monoclinic Li4Si2TeSe4S [Cm, #8] was studied in WC (remark: doubtful: it includes the strain energy of another functional's geometry), where its Li2SiSe2S–Li2SiTeSe2 mixing energy (Cmc21 endmembers as reference) equals 10.67 meV/atom. Within r2SCAN, tetragonal Zn4Sc5La [P4/mmm, #123] is found to have a mean density of states in a window of roughly ±0.2 eV centred on E_F of 0.889 states/eV per atom. The (100) facet of tetragonal VTiO4 [I41md, #109] (9.7 Å film) was studied in HISS, where its ionization potential equals 6.25 eV. Mo_In in wurtzite InN [P63mc, #186] (1 in 18) was studied in r2SCAN, where its length of lattice vector a equals 3.548 Å, its c equals 5.732 Å, its average distance from the dopant site to its 4 nearest neighbors equals 2.004 Å and its relative change in volume per atom equals -0.104 %. A neutral Ag vacancy in CoAgAl2 [Fm-3m] (32-atom cell) was studied in r2SCAN (remark: doubtful: two programs disagree under PBEsol), where its M_tot per cell equals 7.454 Bohr magnetons. Within r2SCAN, cubic ZnNi12Ge3 [Im-3m, #229] (remark: doubtful: it includes the strain energy of another functional's geometry) is found to have a Ni3Ge–Ni3Zn mixing energy (Pm-3m endmembers as reference) of -1.125 meV/atom. A neutral Ga interstitial in In2Ga3N5 [I-4m2] (50-atom cell, from the pure elements) was studied in PET-OMAD-S (machine-learned potential), where its E_f equals 4.62 eV. trigonal Nb2ZnSr3O9 [P-3m1, #164] was studied in mBJ, where its calculated VBM–CBM gap equals 3.66 eV.